First-principles data

| Crystal | Symmetry | System | Method | Result |
|---|---|---|---|---|
| Ga3Al5N7As | P3m1 | - | PBEsol | formation energy -1.00 eV/atom |
| Co2AuSn | P4/mmm | (100) biaxial strain, ε = -2% | LDA | calculated band gap 0.00 eV |
| Ni2Pd2Au3In2 | P1 | Cm atomic arrangement | r2SCAN+rVV10 | density of states within about 0.4 eV of the Fermi level 0.532 states/eV per atom |
| ZrIr2Pd | P4/mmm | - | PBEsol | lowest optical phonon at the zone centre (negative if imaginary) 127.5 cm⁻¹ |